{"compound": "tantalum disulfide", "system": "2D sheet, +2.4% in-plane uniaxial strain perpendicular to the shortest lattice vector, other dimensions fixed", "method": "LDA", "density of states within about 0.2 eV of the Fermi energy [states/eV per atom]": 0.829}
{"compound": "SnSi4C3Ge2", "space_group": "Imm2", "system": "+1% biaxial strain in the (100) plane", "method": "r2SCAN+rVV10", "density of states within about 0.2 eV of the Fermi energy [states/eV per atom]": 0.147, "ΔE vs. the undeformed cell [meV per atom]": 1.016, "average in-plane stress (tensile positive) [GPa]": 1.096}
{"compound": "As3Ba", "space_group": "C2/m", "system": "-2% uniaxial deformation along [001]", "method": "r2SCAN", "density of states within about 0.2 eV of the Fermi energy [states/eV per atom]": 0.050, "ΔE vs. the undeformed cell [meV per atom]": 1.883, "uniaxial stress (tension positive) [GPa]": -1.055}
{"compound": "Au5MgZn2", "space_group": "I4/mmm", "system": "fixed MgAu5Ag2 cell", "method": "WC", "density of states within about 0.2 eV of the Fermi energy [states/eV per atom]": 0.296}
{"compound": "Pb2SnZnTe4", "space_group": "P4/mmm", "method": "SOGGA", "density of states within about 0.2 eV of the Fermi energy [states/eV per atom]": 0.227}
{"compound": "LaPtPb2Si", "space_group": "I4mm", "system": "+1.2% uniaxial strain along [110]", "method": "optB88-vdW", "density of states within about 0.2 eV of the Fermi energy [states/eV per atom]": 0.389, "ΔE vs. the undeformed cell [meV per atom]": 0.595, "uniaxial stress (tension positive) [GPa]": 0.563}
{"compound": "Al5CoTi3W", "space_group": "P4mm", "method": "N12", "density of states within about 0.2 eV of the Fermi energy [states/eV per atom]": 0.767}
{"compound": "FeGa3Rh2", "space_group": "P4/mmm", "system": "fixed FeRh2Al3 cell", "method": "SCAN", "density of states within about 0.2 eV of the Fermi energy [states/eV per atom]": 0.262}
{"compound": "GePt2SbSr", "space_group": "P4/nmm", "method": "r2SCAN", "density of states within about 0.2 eV of the Fermi energy [states/eV per atom]": 0.442}
{"compound": "InMg2Pt2Zn", "space_group": "P-4m2", "method": "r2SCAN", "density of states within about 0.2 eV of the Fermi energy [states/eV per atom]": 0.395}
{"compound": "Cu2MnNi5", "space_group": "I4/mmm", "method": "PBEsol", "density of states within about 0.2 eV of the Fermi energy [states/eV per atom]": 1.121, "degree of spin polarisation around EF [%]": -7.23, "maximum site-projected spin moment [Bohr magnetons]": 2.994}
{"compound": "CoNbRu3Ti3", "space_group": "P4mm", "method": "LDA+SOC", "density of states within about 0.2 eV of the Fermi energy [states/eV per atom]": 0.721, "maximum site-projected spin moment [Bohr magnetons]": 0.832, "largest orbital moment magnitude on any atom [Bohr magnetons]": 0.048}
{"compound": "Pt2ScY", "space_group": "P4/mmm", "method": "r2SCAN", "density of states within about 0.2 eV of the Fermi energy [states/eV per atom]": 0.546, "mean Fermi speed [10⁵ m/s]": 6.947, "Voigt–Reuss–Hill shear modulus [GPa]": 41.02, "Young's modulus E in the Hill approximation [GPa]": 111.7, "c11 [GPa]": 178.5, "c12 [GPa]": 106.8}
{"compound": "Ba2FePtO6", "space_group": "Fm-3m", "method": "mBEEF", "density of states within about 0.2 eV of the Fermi energy [states/eV per atom]": 0.344, "degree of spin polarisation around EF [%]": -91.91, "maximum site-projected spin moment [Bohr magnetons]": 3.979}
{"compound": "Ag2Cu3Ru4", "space_group": "Imm2", "method": "r2SCAN", "density of states within about 0.2 eV of the Fermi energy [states/eV per atom]": 0.910}
{"compound": "GeHfTa", "space_group": "I4/mmm", "method": "HSE12s", "density of states within about 0.2 eV of the Fermi energy [states/eV per atom]": 0.331, "Voigt–Reuss–Hill shear modulus [GPa]": 82.85, "Young's modulus E in the Hill approximation [GPa]": 213.9, "c11 [GPa]": 224.8, "c12 [GPa]": 173.9, "c13 [GPa]": 101.8}
{"compound": "Sc3S4", "space_group": "Cmmm", "method": "r2SCAN", "density of states within about 0.2 eV of the Fermi energy [states/eV per atom]": 0.268, "Voigt–Reuss–Hill shear modulus [GPa]": 54.81, "Young's modulus E in the Hill approximation [GPa]": 133.0, "polycrystalline Poisson's ratio ν (Hill average)": 0.213, "longitudinal sound velocity vl (polycrystalline) [km/s]": 6.944, "S-wave velocity of the polycrystalline material [km/s]": 4.192}
{"compound": "AgCuGa2W4", "space_group": "Pm", "method": "r2SCAN", "density of states within about 0.2 eV of the Fermi energy [states/eV per atom]": 0.415}
{"compound": "Co4Ga2MgTa", "space_group": "P4/mmm", "system": "+0.75% uniaxial deformation along [110]", "method": "OFR2", "density of states within about 0.2 eV of the Fermi energy [states/eV per atom]": 0.503, "degree of spin polarisation around EF [%]": 64.40, "maximum site-projected spin moment [Bohr magnetons]": 0.420}
{"compound": "Ca4S3", "space_group": "R-3m", "method": "r2SCAN+SOC", "density of states within about 0.2 eV of the Fermi energy [states/eV per atom]": 0.171}
{"compound": "Mg4Au3Pb", "space_group": "R-3m", "method": "LDA", "density of states within about 0.2 eV of the Fermi energy [states/eV per atom]": 0.326}
{"compound": "Ir4AgCu", "space_group": "Amm2", "system": "+2.4% uniaxial strain along [010]", "method": "vdW-DF2", "density of states within about 0.2 eV of the Fermi energy [states/eV per atom]": 1.284}
{"compound": "MoW2", "space_group": "Cmcm", "system": "(001) plane strained biaxially by +0.8%", "method": "HSE06", "density of states within about 0.2 eV of the Fermi energy [states/eV per atom]": 0.365}
{"compound": "Ag2Cl6Ir", "space_group": "R-3", "method": "optB86b-vdW", "density of states within about 0.2 eV of the Fermi energy [states/eV per atom]": 0.962}